| formula | symmetry | case | theory | remark | result |
|---|---|---|---|---|---|
| hexagonal Sr-Mg-Ga compound SrMgGa₄ | P6/mmm, #191 | - | r2SCAN meta-GGA | - | lattice parameter along the a axis 4.523 Å; unit-cell parameter c 7.208 Å; theoretical density 5.082 g/cc; ⟨d_NN⟩ 2.804 Å; minimum nearest-neighbour distance 2.611 Å |
| orthorhombic Au-Ag-Cu compound AuAgCu₂ | Pmmm, #47 | (110) surface plane, 8.8 Å slab | GGA-PBEsol | - | surface energy per unit area 1.3 J/m^2 |
| monoclinic strontium magnesium carbide Sr₃MgC₈ | Cm, #8 | - | BEEF-vdW | doubtful: it includes the strain energy of another functional's geometry | formation energy referenced to the C2/m phases of MgC₂ and SrC₂ 39.48 meV atom⁻¹ |
| tetragonal Ti-Nb-Mn compound Ti₂NbMn₃ | P4/mmm, #123 | neutral Mn vacancy (VMn) (next to 8 Ti), 24-atom simulation cell, with respect to the elemental phases | r2SCAN meta-GGA | doubtful | E_f 2.2 eV |
| orthorhombic In-Bi compound InBi | Pmmn, #59 | (010) surface plane, 8.5 Å slab | r2SCAN meta-GGA | doubtful: it includes the strain energy of another functional's geometry | surface energy per unit area 0.4 J/m^2 |
| monoclinic TaMoS₃Te | Pm, #6 | N substituting for S (NS) (site 1 of 6), 1 out of 12 | r2SCAN meta-GGA | - | DOS within ~0.4 eV of E_F 0.381 states/eV per atom |
| YSc3Pt4Ag4 | Cm | - | PET-MAD-S 1.6 (machine-learned potential) | - | bulk modulus 109 GPa |
| orthorhombic strontium calcium magnesium phosphide SrCaMgP₂ | Cmc2₁, #36 | (110) surface plane, 8.2 Å slab | rev-vdW-DF2 | - | VBM depth below vacuum 3.3 eV |